First-principles data

formula, symmetry, system, method, remark, result, observed
diamond-cubic Ge, -, copper interstitial, DD-RSH-CAM, -, (+1/0) CTL above the VBM 0.69 eV; (+1/0) CTL below the CBM 0.00 eV, "Ge (Fd-3m): defect level above the valence band 0.23 eV (single crystal, for Cu, interstitial, deep donor, DLTS), defect level above the valence band 0.23 eV (for Cu, interstitial Cu, deep donor, level H3, p-type, DLTS)"
ZrSiO4, I41/amd, N on O's site, PBE0, the host may rearrange around N_O(+4), (+4/+2) CTL above the VBM 1.46 eV, -
BN, -, "tantalum diffusing interstitially, zinc-blende, +2 charge state, unpaired electrons: 1", RPA+ on HSE06's orbitals, this method missed its lab check, 3D migration barrier 2.36 eV, -
Al8Mn4Er, I4/mmm, "(110)-oriented surface, terminated by a half-occupied layer of Mn, with 2 Al beneath", r2SCAN meta-GGA, -, E_surf 1.8 J/m^2, -
AgYSe2, P212121, "(010)-oriented surface, Se-terminated, with Se and YAg beneath", r2SCAN meta-GGA, -, "Se surface-atom displacement along the outward normal, referenced to the slab center 0.05 Å", -
beta-HgS, -, -, r2SCAN+rVV10, -, DOS at the Fermi level (SOC included) 0.00 per eV per atom, -
HfZrO4, Pc, "F on O's site next to a vacancy of Hf, an ordered alloy", r2SCAN meta-GGA, F_O–v_Hf can rearrange into a lower defect, lowest energy found relative to the nearest-neighbour configuration for defects 3.55 Å apart in charge state -3 0.91 eV; lowest energy found relative to the nearest-neighbour configuration for defects 3.74 Å apart in charge state -3 0.93 eV; lowest energy found relative to the nearest-neighbour configuration for defects 4.45 Å apart in charge state -3 0.83 eV; lowest energy found relative to the nearest-neighbour configuration for defects 4.74 Å apart in charge state -3 0.91 eV; lowest energy found relative to the nearest-neighbour configuration for defects 4.77 Å apart in charge state -3 0.98 eV; lowest energy found relative to the nearest-neighbour configuration for defects 4.81 Å apart in charge state -3 0.73 eV, -
Mg2.625Sn0.375N2, Ia-3, randomly mixed alloy, HSE06 hybrid DFT, -, calculated band-gap energy 0.9 eV, -
DyI3O9, P21/c, oxygen self-interstitial, DD-RSH-CAM, 4f levels left out, (-1/-2) CTL above the VBM 3.78 eV; (-1/-2) CTL below the CBM 2.54 eV, -
TiSSe, P-3m1, random alloy, r2SCAN+rVV10, -, mean atomic volume 21 Å³/atom, -
ZrS2, R-3m, "nitrogen substituting for sulfur, growth environment most conducive to this defect, lattice site 6c (0, 0, 0.21)", r2SCAN+rVV10 with HSE06 band edges, -, energy of formation for net charge +1 with the electron chemical potential at the VBM 2.11 eV; energy of formation for net charge 0 with the electron chemical potential at the VBM 2.11 eV; energy of formation for net charge -1 with the electron chemical potential at the VBM 2.13 eV, -
CuLaGe2, Cmcm, "(001)-oriented surface, CuLaGe2-terminated, with CuLaGe2 beneath", r2SCAN meta-GGA, -, E_surf 1.0 J/m^2, -
InPtSr, Pnma, "(101)-oriented surface, SrPt-terminated, with Sr beneath", r2SCAN meta-GGA, -, work function 2.6 eV, -
Cr4GaS8, F-43m, "(100)-oriented surface, terminated by 2 S, with Cr2S2 beneath", r2SCAN meta-GGA, -, "S surface-atom displacement along the outward normal, referenced to the slab center 0.06 Å", -
ZnS, F-43m, "In migration by the vacancy mechanism, zinc-blende, on Zn's site, paired with a vacancy of Zn, charge -1", HSE06 hybrid DFT, -, 3D migration barrier 1.42 eV; energy of the highest-lying transition state in which the impurity atom moves 0.97 eV, -
Bi2Ca3Te6, R-3m, "(0001)-oriented surface, Te-terminated, with Bi beneath", r2SCAN+rVV10, -, calculated electronic band gap of the surface 1.14 eV, -